Calculated properties

DFT-r2SCAN predicts that Zr₈Co₂N (space group C2/m) (uniaxial [010] strain of +2.4%) has a longest distance from Zr to its first shell of neighbours of 2.614 Å and a mean transverse strain of -0.721 %.
DFT-PBEsol predicts that La₄In₅Se₁₃ (space group Pbam) has a density of states within about 0.4 eV of the Fermi level of 0.163 states/eV per atom, a shear modulus (Hill average) of 22.48 GPa, a Young's modulus (Hill average) of 60.11 GPa, a Poisson's ratio (Hill average) of 0.337, a longitudinal speed of sound in a polycrystal of 3.845 km/s and a transverse speed of sound in a polycrystal of 1.906 km/s.
MS-B86bl gives CaRh2Sn7 (space group I4/mmm) a density of states within about 0.2 eV of the Fermi level of 0.422 states/eV per atom.
SG4 predicts that Mo3Pt5 (space group Pmm2) (+2.4% uniaxial strain along [100]) has a density of states within about 0.2 eV of the Fermi level of 0.878 states/eV per atom.
DFT-PBEsol predicts that hexagonal TaSi₂ has a formation energy of -0.58 eV per atom. Measurements on TaSi2 (P6422) find a formation enthalpy of -119.2 kJ/mol (hexagonal).
PET-OMat-S (machine-learned potential) gives Y₂Cu₂Se (space group P6̄m2) a lowest optical phonon at the zone centre (negative if imaginary) of 76.81 cm⁻¹.
DFT-HSE06 predicts that Mo5Ge3 (space group I4/mcm) (-0.75% uniaxial strain along [110]) has a density of states within about 0.4 eV of the Fermi level of 0.497 states/eV per atom.
SevenNet-0 (machine-learned potential) predicts that Co₇Al (space group Fm3̄m) has a shear modulus (Hill average) of 67.88 GPa, a Young's modulus (Hill average) of 169.2 GPa, an elastic constant C11 of 162.0 GPa, an elastic constant C12 of 85.98 GPa, an elastic constant C44 of 100.1 GPa and a Poisson's ratio (Hill average) of 0.247.